First-principles data

Calculations on Si-doped AlAs (F-43m, 6.8×10²⁰ cm⁻³, 3.12% of Al sites substituted) (periodically repeated neutral dopants, lattice constants fixed at the undoped r2SCAN values, no SOC) with HSE06 on r2SCAN geometries (remark: not checked against measurements) yield a no. of mobile electrons per dopant atom of 1 and a calculated undoped band-gap energy Eg0 of 2.086 eV.

Calculations on InGaZnO4 (R3m) with [Ta_Zn] = 7.7×10²⁰ cm⁻³ (6.25% of all Zn sites) (ordered uncharged dopants of point symmetry m, crystal with separate gallium and zinc layers, r2SCAN-optimized lattice of the undoped material, spin-orbit effects ignored) with LAK on r2SCAN geometries (remark: not checked against measurements) yield a no. of mobile electrons per dopant atom of 3.

Calculations on P6_3mc InN with a substitutional O_N concentration of 4.5×10²⁰ cm⁻³ (1.39% of N sites) (periodically repeated neutral dopants, lattice constants fixed at the undoped r2SCAN values, no SOC) with r2SCAN (remark: not checked against measurements) yield a no. of mobile electrons per dopant atom of 1.

With HSE06 on r2SCAN geometries, we obtain for Fd-3m diamond doped to a level of 2.8×10²¹/cm³ by replacing 1.56% of its C with Sb (periodically repeated neutral dopants, lattice constants fixed at the undoped r2SCAN values, no SOC) (remark: not checked against measurements) a no. of mobile electrons per dopant atom of 1 and a calculated undoped band-gap energy Eg0 of 5.295 eV.

Calculations on AlAs (F-43m) with Se on 3.12% of the As sites (6.8×10²⁰ cm⁻³) (periodic array of neutral dopants, at the undoped r2SCAN lattice, no spin-orbit coupling) with r2SCAN (remark: not checked against measurements) yield a no. of mobile electrons per dopant atom of 1.

Calculations on Se-doped GaP (F-43m, 3.9×10²⁰ cm⁻³, 1.56% of P sites substituted) (periodically repeated neutral dopants, lattice constants fixed at the undoped r2SCAN values, no SOC) with r2SCAN (remark: not checked against measurements) yield a no. of mobile electrons per dopant atom of 1.

Calculations on MgZnO2 in space group Pmc2₁ with 3.12% Si substitution on the Zn sublattice, 6.6×10²⁰ cm⁻³ (chemically ordered alloy, periodic neutral impurities, r2SCAN lattice of the undoped host, spin-orbit coupling neglected) with TASK on r2SCAN geometries (remark: not checked against measurements) yield a no. of mobile electrons per dopant atom of 2.

With r2SCAN, we obtain for AlAs (F-43m) with S on 6.25% of the As sites (1.4×10²¹ cm⁻³) (periodic array of neutral dopants, at the undoped r2SCAN lattice, no spin-orbit coupling) (remark: not checked against measurements) a no. of mobile electrons per dopant atom of 1.

Calculations on Zn2SnO4 (P4122) with F on 3.12% of the O sites (1.5×10²¹ cm⁻³) (periodic array of neutral dopants, site beside 3 Zn and 1 Sn, at the undoped r2SCAN lattice, site symmetry 1, no spin-orbit coupling) with HSE06 on r2SCAN geometries (remark: not checked against measurements; another form is close in energy, and other methods may prefer it) yield a no. of mobile electrons per dopant atom of 1.

With LAK on r2SCAN+rVV10 geometries, we obtain for chlorine-doped 2H-WSe2 (P63/mmc) at a doping level of 5.0×10²⁰ atoms/cm³ (1.56% Se-site substitution) (bulk layered host at its undoped r2SCAN+rVV10 lattice constants, regularly spaced neutral dopants, without spin-orbit effects) (remark: not checked against measurements; one dopant per cell can't show mixed charge states) a no. of mobile electrons per dopant atom of 1.

With LAK on r2SCAN geometries, we obtain for I-doped ZnTe (F-43m, 2.8×10²⁰ cm⁻³, 1.56% of Te sites substituted) (periodic impurity array (q = 0), undoped r2SCAN+rVV10 latt. params., w/o SOC) (remark: not checked against measurements) a no. of mobile electrons per dopant atom of 1.

With LAK on r2SCAN geometries, we obtain for In2O3:Mo (Ia-3, [Mo] = 4.8×10²⁰ cm⁻³, 1.56% of In sites) (neutral dopants periodically arranged on sites of symmetry -3 with 6-fold oxygen coordination, undoped lattice constants from r2SCAN, SOC omitted) (remark: not checked against measurements; another form is close in energy, and other methods may prefer it; one dopant per cell can't show mixed charge states; dopant states pin the Fermi level, so the carrier count is an estimate) a no. of mobile electrons per dopant atom of 0.29.

With HSE06 on r2SCAN geometries, we obtain for C-doped BP (F-43m, 6.7×10²⁰ cm⁻³, 1.56% of B sites substituted) (periodically repeated neutral dopants, lattice constants fixed at the undoped r2SCAN values, no SOC) (remark: not checked against measurements) a no. of mobile electrons per dopant atom of 1 and a calculated undoped band-gap energy Eg0 of 1.964 eV.

With r2SCAN on r2SCAN+rVV10 geometries, we obtain for chlorine-doped 2H-WSe2 (P63/mmc) at a doping level of 3.2×10²⁰ atoms/cm³ (1% Se-site substitution) (bulk layered host at its undoped r2SCAN+rVV10 lattice constants, regularly spaced neutral dopants, without spin-orbit effects) (remark: not checked against measurements) a no. of mobile electrons per dopant atom of 1.

Calculations on rutile GeO2:Sb (P42/mnm) with Sb_Ge on 6.25% of Ge sites, 2.2×10²¹ cm⁻³ (periodically repeated neutral dopants, lattice constants fixed at the undoped r2SCAN values, no SOC) with r2SCAN (remark: not checked against measurements) yield a no. of mobile electrons per dopant atom of 1.

With TASK on r2SCAN geometries, we obtain for P6_3mc InN with a substitutional Sn_In concentration of 8.9×10²⁰ cm⁻³ (2.78% of In sites) (periodically repeated neutral dopants, lattice constants fixed at the undoped r2SCAN values, no SOC) (remark: not checked against measurements) a no. of mobile electrons per dopant atom of 1.

With TASK on r2SCAN geometries, we obtain for the F-43m phase of AlSb with Se-for-Sb substitution at 6.25% of the Sb positions (doping level 1.1×10²¹ cm⁻³) (periodic impurity array (q = 0), undoped r2SCAN+rVV10 latt. params., w/o SOC) (remark: not checked against measurements; one dopant per cell can't show mixed charge states) a no. of mobile electrons per dopant atom of 1.

With HSE06 on r2SCAN+rVV10 geometries, we obtain for 2H-MoS2 (P63/mmc) with 6.25% of the S atoms replaced by I (2.3×10²¹ cm⁻³) (bulk layered host at its undoped r2SCAN+rVV10 lattice constants, regularly spaced neutral dopants, without spin-orbit effects) (remark: not checked against measurements; one dopant per cell can't show mixed charge states) a no. of mobile electrons per dopant atom of 1.

With TASK on r2SCAN geometries, we obtain for InGaZnO4 (R3m) with [Nb_Ga] = 4.9×10²⁰ cm⁻³ (4% of all Ga sites) (ordered uncharged dopants of point symmetry m, crystal with separate gallium and zinc layers, r2SCAN-optimized lattice of the undoped material, spin-orbit effects ignored) (remark: not checked against measurements) a no. of mobile electrons per dopant atom of 2.

With r2SCAN, we obtain for Zn2SnO4 (P4122):Ta_Sn 25%, 3.1×10²¹ cm⁻³ (periodically repeated neutral dopants, lattice constants fixed at the undoped r2SCAN values, no SOC) (remark: not checked against measurements; one dopant per cell can't show mixed charge states) a no. of mobile electrons per dopant atom of 1.